Simulation summary

Task: estimate the DFT (LDA) result for As1 B5 Bi2 P2 (C2).
Answer: volume 14.5 Å³/atom